First-principles data

TaS2 (tantalum(IV) sulfide) (space group R-3m, No. 166), Pb_Ta defect, 1-in-8 replacement; HISS; density of states N(E) averaged over approximately EF ± 0.4 eV: 0.354 states/eV per atom
SrGaSi (space group P-6m2, No. 187), Al_Ga defect, 1-in-8 replacement; HISS; density of states N(E) averaged over approximately EF ± 0.4 eV: 0.292 states/eV per atom
Ti2ZnAl3 (space group P6_3/mmc, No. 194), V_Ti^× defect, supercell of 36 atoms; PBEsol; density of states N(E) averaged over approximately EF ± 0.4 eV: 0.639 states/eV per atom
Sr2Pd3AlSi4 (space group P-4m2); r²SCAN; density of states N(E) averaged over approximately EF ± 0.4 eV: 0.352 states/eV per atom
Hf3Cu4Si4 (space group C2/m, No. 12), H_i^× defect, supercell of 33 atoms; r2SCAN-L; density of states N(E) averaged over approximately EF ± 0.4 eV: 0.377 states/eV per atom
Ir2PdZn4 (space group I4/mmm, No. 139); HISS; density of states N(E) averaged over approximately EF ± 0.4 eV: 0.142 states/eV per atom
MnCo2Sn (space group Fm-3m), Ti substituting for Co, 1 in 16; r²SCAN; density of states N(E) averaged over approximately EF ± 0.4 eV: 0.469 states/eV per atom; DOS spin polarization near EF: 2.45 %; total magnetization of the cell: 41.46 μ_B; maximum spin magnetic moment on a single atom: 3.558 μ_B
Nb5Pt4Cu (space group P4/mmm, No. 123); optB88-vdW; density of states N(E) averaged over approximately EF ± 0.4 eV: 0.756 states/eV per atom
Ti5MnIr6 (space group P2/m, No. 10), vanadium substituting for Ti (next to 8 Ir and 4 Ti), 1-in-10 replacement; r²SCAN (remark: not the ground state); density of states N(E) averaged over approximately EF ± 0.4 eV: 0.530 states/eV per atom; DOS spin polarization near EF: -0.57 %; total magnetization of the cell: 10.33 μ_B; maximum spin magnetic moment on a single atom: 3.976 μ_B
Fe3Al (triiron aluminide) (space group Fm-3m, No. 225), H_i^× defect, supercell of 32 atoms; r²SCAN; density of states N(E) averaged over approximately EF ± 0.4 eV: 0.724 states/eV per atom; DOS spin polarization near EF: -53.56 %; total magnetization of the cell: 58.76 μ_B; maximum spin magnetic moment on a single atom: 2.685 μ_B
Hf2MoC2N (space group Imm2, No. 44); PBEsol; density of states N(E) averaged over approximately EF ± 0.4 eV: 0.353 states/eV per atom
Zr3TiVGe3 (space group P-31m, No. 162), As_Ge defect, 1-in-12 replacement; r²SCAN; density of states N(E) averaged over approximately EF ± 0.4 eV: 0.550 states/eV per atom